First-principles data

Formula, Symmetry, System, Theory, Result
Ba4As2Te, #9, "light: 638, lifetime: 1, gap: HSE06, bands: semilocal", "a photovoltaic cell's simulation (drift-diffusion, with HSE06's gap and AMSET on r2SCAN's bands)", ηPV (638 nm laser illumination) 48.2 %; open-circuit photovoltage under laser excitation at 638 nm 1.21 V; Isc per watt of incident laser power at 638 nm 495 mA/W; FF under 638 nm laser irradiation 80 %
Cu3In2Ga3P2S6, #121, -, "a photovoltaic cell's simulation (drift-diffusion, with HSE06's gap and AMSET on r2SCAN's bands)", ηPV (638 nm laser illumination) 53.2 %; FF under 638 nm laser irradiation 82 %; Isc per watt of incident laser power at 638 nm 501 mA/W; open-circuit photovoltage under laser excitation at 638 nm 1.29 V
Cu3PSe2S2, Pmn21, "light: 638, lifetime: 1, gap: HSE06, bands: semilocal", "a photovoltaic cell's simulation (drift-diffusion, with HSE06's gap and AMSET on r2SCAN's bands)", ηPV (638 nm laser illumination) 46.1 %; open-circuit photovoltage under laser excitation at 638 nm 1.11 V; Isc per watt of incident laser power at 638 nm 493 mA/W; FF under 638 nm laser irradiation 84 %
AgZn2AlTe4, #121, "light: 638, lifetime: 1, gap: HSE06, bands: semilocal", "a photovoltaic cell's simulation (drift-diffusion, with HSE06's gap and AMSET on r2SCAN's bands)", ηPV (638 nm laser illumination) 48.9 %; open-circuit photovoltage under laser excitation at 638 nm 1.41 V; Isc per watt of incident laser power at 638 nm 456 mA/W; FF under 638 nm laser irradiation 76 %
CdZnSi2As4, I-4, "light: 638, lifetime: 1, gap: HSE06, bands: semilocal", "a photovoltaic cell's simulation (drift-diffusion, with HSE06's gap and AMSET on r2SCAN's bands)", ηPV (638 nm laser illumination) 51.2 %; open-circuit photovoltage under laser excitation at 638 nm 1.21 V; Isc per watt of incident laser power at 638 nm 501 mA/W; FF under 638 nm laser irradiation 85 %